DFT results

r2SCAN meta-GGA run on antiferrodistortive strontium titanium trioxide finished: elastic stiffness constant C11 = 338 GPa, elastic stiffness constant C12 = 95.0 GPa, elastic stiffness constant C13 = 118 GPa, elastic stiffness constant C33 = 344 GPa, elastic stiffness constant C44 = 110 GPa, elastic stiffness constant C66 = 117 GPa
r2SCAN meta-GGA run on Pt2AuIn (space group I4/mmm) finished: elastic stiffness constant C11 = 229 GPa, elastic stiffness constant C12 = 160 GPa, elastic stiffness constant C13 = 171 GPa, elastic stiffness constant C33 = 237 GPa, elastic stiffness constant C44 = 57.5 GPa, elastic stiffness constant C66 = 64.9 GPa
r2SCAN meta-GGA run on Ca2Rh4InSb3 (space group P-4m2) finished: elastic stiffness constant C11 = 137 GPa, elastic stiffness constant C12 = 79.3 GPa, elastic stiffness constant C13 = 100 GPa, elastic stiffness constant C33 = 167 GPa, elastic stiffness constant C44 = 33.0 GPa, elastic stiffness constant C66 = 38.2 GPa
r2SCAN meta-GGA run on Na3GaS3 (space group P21/c) finished: elastic stiffness constant C46 = 4.7 GPa
r2SCAN meta-GGA run on HfTiN2 (space group I41/amd) finished: elastic stiffness constant C11 = 594 GPa, elastic stiffness constant C12 = 127 GPa, elastic stiffness constant C13 = 123 GPa, elastic stiffness constant C33 = 576 GPa, elastic stiffness constant C44 = 147 GPa, elastic stiffness constant C66 = 151 GPa
r²SCAN+U run on CoP2O7 (space group P-1) finished: elastic stiffness constant C44 = 80.1 GPa, elastic stiffness constant C55 = 69.3 GPa, elastic stiffness constant C66 = 43.7 GPa, elastic stiffness constant C14 = 13.1 GPa, elastic stiffness constant C15 = 16.1 GPa, elastic stiffness constant C16 = -17.7 GPa
r²SCAN+rVV10 run on C9H10Cl2CuN2 (space group P-1) finished: elastic stiffness constant C44 = 4.1 GPa, elastic stiffness constant C55 = 9.1 GPa, elastic stiffness constant C66 = 4.9 GPa, elastic stiffness constant C14 = -1.3 GPa, elastic stiffness constant C15 = 2.4 GPa, elastic stiffness constant C16 = 1.7 GPa
r2SCAN meta-GGA run on Y3RhIr2ZnIn2 (space group Amm2) finished: elastic stiffness constant C11 = 139 GPa, elastic stiffness constant C12 = 94.4 GPa, elastic stiffness constant C13 = 99.5 GPa, elastic stiffness constant C22 = 164 GPa, elastic stiffness constant C23 = 93.1 GPa, elastic stiffness constant C33 = 156 GPa
r2SCAN meta-GGA run on Y5Mg (space group Cm) finished: elastic stiffness constant C11 = 69.4 GPa, elastic stiffness constant C12 = 23.0 GPa, elastic stiffness constant C13 = 24.4 GPa, elastic stiffness constant C22 = 68.3 GPa, elastic stiffness constant C23 = 32.8 GPa, elastic stiffness constant C33 = 61.0 GPa
r2SCAN meta-GGA run on Ca6MgZn (space group I4/mmm) finished: elastic stiffness constant C11 = 38.1 GPa, elastic stiffness constant C12 = 10.2 GPa, elastic stiffness constant C13 = 17.4 GPa, elastic stiffness constant C33 = 30.8 GPa, elastic stiffness constant C44 = 19.7 GPa, elastic stiffness constant C66 = 15.6 GPa
r2SCAN meta-GGA run on Fr2NaTlF6 (space group Fm-3m) finished: elastic stiffness constant C11 = 60.4 GPa, elastic stiffness constant C12 = 26.6 GPa, elastic stiffness constant C44 = 21.1 GPa
r2SCAN meta-GGA run on Sr2In2Sn3 (space group C2/m) finished: elastic stiffness constant C46 = -4.1 GPa
r2SCAN meta-GGA run on VPdPt (space group Cmcm) finished: elastic stiffness constant C44 = 93.1 GPa, elastic stiffness constant C55 = 75.7 GPa, elastic stiffness constant C66 = 62.1 GPa
r2SCAN meta-GGA run on NbAl (space group Cmmm) finished: elastic stiffness constant C11 = 187 GPa, elastic stiffness constant C12 = 149 GPa, elastic stiffness constant C13 = 127 GPa, elastic stiffness constant C22 = 239 GPa, elastic stiffness constant C23 = 85.3 GPa, elastic stiffness constant C33 = 234 GPa
r2SCAN meta-GGA run on RhSbP (space group P21/c) finished: elastic stiffness constant C46 = -25.8 GPa
r²SCAN+U run on SrCo2(AsO4)2 (space group P-1) finished: elastic stiffness constant C45 = -2.1 GPa, elastic stiffness constant C46 = -0.7 GPa, elastic stiffness constant C56 = -4.8 GPa